formula & case & method & result \\
\hline
initially bare TiN(100) slab with O in place of N at 8.4 per nm² & recoil ejection of TiO3 from the surface, one trajectory at a recoil energy of 23.21 eV, collective outward-normal kick to TiO3 including bridging ligands, 2 Ti-N and 12 O-Ti surface bonds, Ti 0.36 Å below the highest atom, 0.71 nm² cell, 0 K & r2SCAN molecular dynamics & TiO2 exit angle relative to the normal as it clears the surface 40 °; parallel kinetic energy E∥ of TiO2 on clearing the surface 0.29 eV; KE_rot + KE_vib of TiO2 as it clears the surface 3.66 eV; substrate kinetic energy as TiO2 escapes from the surface 3.24 eV; maximum displacement magnitude among slab atoms when the TiO2 has just cleared the surface 1.14 Å \\
2×1-reconstructed Si0.5Ge0.5(100) with one H on each dimer atom, modified by H-to-F replacement at 6.5 per nm² & recoil ejection of Si from the surface, kick along the outward normal to the Si atom and not to its ligands, which has 3 Si-F and 1 Si-Ge bonds to the surface or its ligands and lies 0.98 Å below the highest atom, 1.22 nm² cell at 0 K, one trajectory after a recoil of 5.487 eV & r2SCAN molecular dynamics & SiF3 exit angle relative to the normal as it clears the surface 3 °; parallel kinetic energy E∥ of SiF3 on clearing the surface 0.00 eV; KE_rot + KE_vib of SiF3 as it clears the surface 1.27 eV; substrate kinetic energy as SiF3 escapes from the surface 0.08 eV; maximum displacement magnitude among slab atoms when the SiF3 has just cleared the surface 0.23 Å \\